Calculated properties

gaseous IrS, name: iridium monosulfide by binary-encounter-Bethe (BEB) theory on G0W0 levels//ωB97X-D3(BJ) (remark: not checked against measurements) => electron-impact ionization rate coefficient (Maxwellian electrons, kT = 2 eV) 6.9e-16 m³/s, electron-impact ionization rate coefficient (Maxwellian electrons, kT = 3 eV) 4.5e-15 m³/s, electron-impact ionization rate coefficient (Maxwellian electrons, kT = 5 eV) 2.3e-14 m³/s, electron-impact ionization rate coefficient (Maxwellian electrons, kT = 10 eV) 9.8e-14 m³/s
gaseous CoMe(CO)2, name: dicarbonyl(methyl)cobalt by binary-encounter-Bethe (BEB) theory on Hartree-Fock orbitals with an ωB97M-V threshold (remark: not checked against measurements; its ionization threshold is unsure) => electron-impact ionization rate coefficient (Maxwellian electrons, kT = 2 eV) 3.9e-16 m³/s, electron-impact ionization rate coefficient (Maxwellian electrons, kT = 3 eV) 2.4e-15 m³/s
gaseous Cr(CO)5, name: pentacarbonylchromium by binary-encounter-Bethe (BEB) theory on Hartree-Fock orbitals with an ωB97M-V threshold (remark: not checked against measurements; its ionization threshold is unsure) => electron-impact ionization rate coefficient (Maxwellian electrons, kT = 2 eV) 5.4e-16 m³/s, electron-impact ionization rate coefficient (Maxwellian electrons, kT = 3 eV) 3.1e-15 m³/s, electron-impact ionization rate coefficient (Maxwellian electrons, kT = 5 eV) 1.7e-14 m³/s
gaseous Co(OMe), name: methoxocobalt by binary-encounter-Bethe (BEB) theory on Hartree-Fock orbitals with an ωB97M-V threshold (remark: not checked against measurements; its ionization threshold is unsure; a ground state's spin is unsure; spin-contaminated) => electron-impact ionization rate coefficient (Maxwellian electrons, kT = 2 eV) 5.6e-16 m³/s, electron-impact ionization rate coefficient (Maxwellian electrons, kT = 3 eV) 3.1e-15 m³/s, electron-impact ionization rate coefficient (Maxwellian electrons, kT = 5 eV) 1.5e-14 m³/s
gaseous GeMeI3, name: triiodo(methyl)germane by binary-encounter-Bethe (BEB) theory on G0W0 levels//ωB97X-D3(BJ) (remark: not checked against measurements) => electron-impact ionization rate coefficient (Maxwellian electrons, kT = 2 eV) 1.2e-15 m³/s, electron-impact ionization rate coefficient (Maxwellian electrons, kT = 3 eV) 8.6e-15 m³/s, electron-impact ionization rate coefficient (Maxwellian electrons, kT = 5 eV) 4.8e-14 m³/s, electron-impact ionization rate coefficient (Maxwellian electrons, kT = 10 eV) 2.1e-13 m³/s
gaseous TeH(NEt2), name: (diethylamido)hydridotellurium by binary-encounter-Bethe (BEB) theory on Hartree-Fock orbitals with an ωB97M-V threshold (remark: not checked against measurements) => electron-impact ionization rate coefficient (Maxwellian electrons, kT = 2 eV) 8.4e-16 m³/s, electron-impact ionization rate coefficient (Maxwellian electrons, kT = 3 eV) 5.3e-15 m³/s, electron-impact ionization rate coefficient (Maxwellian electrons, kT = 5 eV) 2.9e-14 m³/s, electron-impact ionization rate coefficient (Maxwellian electrons, kT = 10 eV) 1.4e-13 m³/s
gaseous AsOBr2, name: dibromooxoarsenic by binary-encounter-Bethe (BEB) theory on G0W0 levels//ωB97X-D3(BJ) (remark: not checked against measurements) => electron-impact ionization rate coefficient (Maxwellian electrons, kT = 2 eV) 3.1e-16 m³/s, electron-impact ionization rate coefficient (Maxwellian electrons, kT = 3 eV) 2.8e-15 m³/s, electron-impact ionization rate coefficient (Maxwellian electrons, kT = 5 eV) 1.9e-14 m³/s, electron-impact ionization rate coefficient (Maxwellian electrons, kT = 10 eV) 9.7e-14 m³/s
gaseous SiMe3(StBu), name: (tert-butanethiolato)trimethylsilane by binary-encounter-Bethe (BEB) theory on G0W0 levels//ωB97X-D3(BJ) (remark: not checked against measurements) => electron-impact ionization rate coefficient (Maxwellian electrons, kT = 2 eV) 8.2e-16 m³/s, electron-impact ionization rate coefficient (Maxwellian electrons, kT = 3 eV) 6.4e-15 m³/s, electron-impact ionization rate coefficient (Maxwellian electrons, kT = 5 eV) 4.1e-14 m³/s, electron-impact ionization rate coefficient (Maxwellian electrons, kT = 10 eV) 2.1e-13 m³/s
gaseous WCl2, name: tungsten dichloride by binary-encounter-Bethe (BEB) theory on G0W0 levels//ωB97X-D3(BJ) (remark: not checked against measurements; a ground state's spin is unsure) => electron-impact ionization rate coefficient (Maxwellian electrons, kT = 2 eV) 5.6e-16 m³/s, electron-impact ionization rate coefficient (Maxwellian electrons, kT = 3 eV) 3.9e-15 m³/s, electron-impact ionization rate coefficient (Maxwellian electrons, kT = 5 eV) 2.3e-14 m³/s, electron-impact ionization rate coefficient (Maxwellian electrons, kT = 10 eV) 1e-13 m³/s
gaseous ZnI2, name: zinc diiodide by binary-encounter-Bethe (BEB) theory on G0W0 levels//ωB97X-D3(BJ) (remark: not checked against measurements) => electron-impact ionization rate coefficient (Maxwellian electrons, kT = 2 eV) 6.6e-16 m³/s, electron-impact ionization rate coefficient (Maxwellian electrons, kT = 3 eV) 4.9e-15 m³/s, electron-impact ionization rate coefficient (Maxwellian electrons, kT = 5 eV) 2.8e-14 m³/s, electron-impact ionization rate coefficient (Maxwellian electrons, kT = 10 eV) 1.2e-13 m³/s
gaseous NH, name: imidogen by binary-encounter-Bethe (BEB) theory on Hartree-Fock orbitals with an ωB97M-V threshold (remark: not checked against measurements) => electron-impact ionization rate coefficient (Maxwellian electrons, kT = 2 eV) 1.5e-17 m³/s, electron-impact ionization rate coefficient (Maxwellian electrons, kT = 3 eV) 2e-16 m³/s, electron-impact ionization rate coefficient (Maxwellian electrons, kT = 5 eV) 1.8e-15 m³/s, electron-impact ionization rate coefficient (Maxwellian electrons, kT = 10 eV) 1.2e-14 m³/s
gaseous FeCp2, name: bis(cyclopentadienyl)iron by binary-encounter-Bethe (BEB) theory on Hartree-Fock orbitals with an ωB97M-V threshold (remark: not checked against measurements; its ionization threshold is unsure) => electron-impact ionization rate coefficient (Maxwellian electrons, kT = 2 eV) 1.4e-15 m³/s, electron-impact ionization rate coefficient (Maxwellian electrons, kT = 3 eV) 8e-15 m³/s, electron-impact ionization rate coefficient (Maxwellian electrons, kT = 5 eV) 4.1e-14 m³/s, electron-impact ionization rate coefficient (Maxwellian electrons, kT = 10 eV) 1.8e-13 m³/s
gaseous POBr3, name: tribromooxophosphorus by binary-encounter-Bethe (BEB) theory on Hartree-Fock orbitals with an ωB97M-V threshold (remark: not checked against measurements) => electron-impact ionization rate coefficient (Maxwellian electrons, kT = 2 eV) 2.6e-16 m³/s
gaseous BF2(NH2), name: aminodifluoroborane by binary-encounter-Bethe (BEB) theory on G0W0 levels//ωB97X-D3(BJ) (remark: not checked against measurements) => electron-impact ionization rate coefficient (Maxwellian electrons, kT = 2 eV) 4.1e-17 m³/s, electron-impact ionization rate coefficient (Maxwellian electrons, kT = 3 eV) 4.7e-16 m³/s, electron-impact ionization rate coefficient (Maxwellian electrons, kT = 5 eV) 4.2e-15 m³/s, electron-impact ionization rate coefficient (Maxwellian electrons, kT = 10 eV) 3e-14 m³/s
gaseous CH2C≡CH, name: propargyl radical by binary-encounter-Bethe (BEB) theory on G0W0 levels//ωB97X-D3(BJ) (remark: not checked against measurements) => electron-impact ionization rate coefficient (Maxwellian electrons, kT = 2 eV) 2.4e-16 m³/s, electron-impact ionization rate coefficient (Maxwellian electrons, kT = 3 eV) 1.8e-15 m³/s, electron-impact ionization rate coefficient (Maxwellian electrons, kT = 5 eV) 1e-14 m³/s, electron-impact ionization rate coefficient (Maxwellian electrons, kT = 10 eV) 5.1e-14 m³/s
gaseous Nb(OEt)2, name: diethoxoniobium by binary-encounter-Bethe (BEB) theory on G0W0 levels//ωB97X-D3(BJ) (remark: not checked against measurements) => electron-impact ionization rate coefficient (Maxwellian electrons, kT = 2 eV) 1.6e-15 m³/s, electron-impact ionization rate coefficient (Maxwellian electrons, kT = 3 eV) 8.3e-15 m³/s, electron-impact ionization rate coefficient (Maxwellian electrons, kT = 5 eV) 4e-14 m³/s, electron-impact ionization rate coefficient (Maxwellian electrons, kT = 10 eV) 1.7e-13 m³/s